formula, case, method, remark, result
surface reaction BH3* → BH2* + H* over Ru(0001) in the presence of 2.5 adsorbed acac groups per nm², "1.59 nm² cell, acac: acetylacetonate", harmonic transition-state theory on rev-vdW-DF2, this method missed its lab check on clean surfaces' barriers, "lg(k_fwd/s⁻¹) at 200 °C 10.0; lg(k_fwd/s⁻¹) at 300 °C 10.6; lg(k_fwd/s⁻¹) at 400 °C 11.1; log₁₀(k_−1/s⁻¹), reverse step, per site with θ = 1 for each reacting adsorbate, T = 300 °C 13.1"
elementary step N(CH3)2* + O* → CH3NCH2* + OH* on Mo(110), -, harmonic transition-state theory on optB88-vdW//rev-vdW-DF2, "the same calculation in rev-vdW-DF2 missed its lab check on barriers; a lower path, on which other bonds change too, may exist", "log10 of the forward rate coefficient in s⁻¹ per surface site at 200 °C, for unit coverages of the reactants -1.5; log10 of the forward rate coefficient in s⁻¹ per surface site at 300 °C, for unit coverages of the reactants 0.9; log10 of the forward rate coefficient in s⁻¹ per surface site at 400 °C, for unit coverages of the reactants 2.6; log₁₀(k_−1/s⁻¹), reverse step, per site with θ = 1 for each reacting adsorbate, T = 300 °C 4.5"